DFT results

rhombohedral CaPd$_4$O$_8$ (R-3m) (-1.5% (0001) biaxial strain) was studied in MACE-MPA-0 (machine-learned potential), where its volume equals 14.1 Å³ per atom.